{"formula": "Al(111) on MoC(10−11) (tungsten carbide structure)", "xc": "r2SCAN+rVV10", "remark": "this method failed its lab check", "work of separation [J/m^2]": 3.14, "work of adhesion (capped at twice the metal surface energy) [J/m^2]": 2.06, "θ_c [degrees]": 0}
{"formula": "cubic GaAs(110)/cubic CdS(110) stack", "xc": "r2SCAN+rVV10", "work of separation [J/m^2]": 1.37, "smallest atom-to-atom distance between the two slabs [angstrom]": 2.35, "interface dipole energy [eV]": -0.05}
{"formula": "Ibam SiS2(100) on Fm-3m HfO2(111)", "xc": "r2SCAN+rVV10", "work of separation [J/m^2]": 0.17, "shortest nearest-neighbour distance across the interface [angstrom]": 3.18, "interface dipole potential [eV]": -0.17}
{"formula": "orthorhombic ZrGe(001)/cubic Cs(110) stack", "xc": "r2SCAN+rVV10", "work of separation [J/m^2]": 0.78, "shortest nearest-neighbour distance across the interface [angstrom]": 3.50, "work function of ZrGe minus that of Cs [eV]": 1.68}
{"formula": "tetragonal SnO(001)/rhombohedral CaGa2As2(10-14) stack", "xc": "r2SCAN+rVV10", "work of separation [J/m^2]": 0.51, "shortest nearest-neighbour distance across the interface [angstrom]": 2.87, "interface dipole potential [eV]": 0.13}
{"formula": "X2 oxyorthosilicate-type Y2SiO5(001) with a Ni(111) overlayer", "xc": "r2SCAN+rVV10", "remark": "this method failed a lab check: a work of adhesion's change between two substrates", "work of separation [J/m^2]": 1.16, "work of adhesion (capped at twice the metal surface energy) [J/m^2]": 1.16, "θ_c [degrees]": 122}
{"formula": "cubic LaS(100)/cubic CdO(100) stack", "xc": "r2SCAN+rVV10", "remark": "this method failed a lab check: work of separation", "work of separation [J/m^2]": 1.95}
{"formula": "trigonal ZrSe2(0001)/monoclinic Nb2O5(111) stack", "xc": "r2SCAN+rVV10", "work of separation [J/m^2]": 0.33, "shortest nearest-neighbour distance across the interface [angstrom]": 2.82, "interface dipole potential [eV]": -0.27}
{"formula": "trigonal ZrS2(0001)/hexagonal CaAgP(10-10) stack", "xc": "r2SCAN+rVV10", "work of separation [J/m^2]": 0.90, "shortest nearest-neighbour distance across the interface [angstrom]": 2.69, "interface dipole potential [eV]": 2.05}
{"formula": "rhombohedral MoS2(0001)/hexagonal MoTe2(0001) stack", "xc": "r2SCAN+rVV10", "work of separation [J/m^2]": 0.33, "shortest nearest-neighbour distance across the interface [angstrom]": 3.67, "interface dipole potential [eV]": 0.11}
{"formula": "cubic Ni(111)/orthorhombic AlInN2(010) [wurtzite (10-10)] stack", "xc": "r2SCAN+rVV10", "remark": "this method failed a lab check: work of separation", "work of separation [J/m^2]": 2.61}
{"formula": "Ni(001) on PbF2(110) (fluorite structure)", "xc": "r2SCAN+rVV10", "remark": "this method failed a lab check: a work of adhesion's change between two substrates", "work of separation [J/m^2]": 0.90, "work of adhesion (capped at twice the metal surface energy) [J/m^2]": 0.90, "θ_c [degrees]": 134}